DFT results

YLuO3 (No. 156), (0001) plane strained biaxially by -3% by PBE → cell volume per atom 13.1 Å^3/atom
GeTiSe4 (Cmmm) by PBE → cell volume per atom 23.7 Å^3/atom
TaVSe5 (I4mm), at 4 GPa by r²SCAN → cell volume per atom 33.6 Å^3/atom
Sr3Mn2O8 (No. 166) by r²SCAN → cell volume per atom 13.8 Å^3/atom